{"compound": "orthorhombic MnO5Sr2Tc", "space_group": "Ima2, no. 46", "system": "transition: Néel", "method": "r2SCAN+U linear response", "mean-field Néel temperature by linear response [K]": 901, "Curie-Weiss temperature by linear response [K]": -510, "magnon bandwidth by linear response [meV]": 218, "magnon speed by linear response [km/s]": 25.0}
{"compound": "tetragonal MnSiSr", "space_group": "P4/nmm, no. 129", "system": "transition: Néel", "method": "PBE linear response, mean field", "mean-field Néel temperature by linear response [K]": 672}
{"compound": "tetragonal Fe2Se4Sr", "space_group": "I4/m, no. 87", "method": "r2SCAN linear response, mean field", "mean-field Néel temperature by linear response [K]": 1732}
{"compound": "monoclinic O8P4SrV2", "space_group": "C2/m, no. 12", "system": "transition: Néel", "method": "r2SCAN+U linear response", "mean-field Néel temperature by linear response [K]": 536, "Curie-Weiss temperature by linear response [K]": -574, "magnon bandwidth by linear response [meV]": 43, "magnon speed by linear response [km/s]": 19.8}